Simulation summary

the reaction Zn(C2H5)F* → Zn(C2H5)* + F* on Mo(110) / RPBE//rev-vdW-DF2 (remark: this method puts whole depositions too far uphill) / reaction energy (each species adsorbed separately) -0.90 eV
the reaction CHNH* → HCN* + H* on Si-terminated TiSi(210) (axes b < c < a) / RPBE//rev-vdW-DF2 (remark: not checked against measurements) / reaction energy (each species adsorbed separately) 0.24 eV
Al(CH3)F2_ads → Al(CH3)F_ads + F_ads on aluminum-terminated Al3Ta(110) / rev-vdW-DF2 (remark: this method puts whole depositions too far uphill) / reaction energy (each species adsorbed separately) 0.73 eV
dissociation step *Ru(PF2)2 → *Ru(PF2) + *PF2 on the (0001) facet of Ru / rev-vdW-DF2 (remark: this method puts whole depositions too far uphill) / reaction energy (each species adsorbed separately) 0.17 eV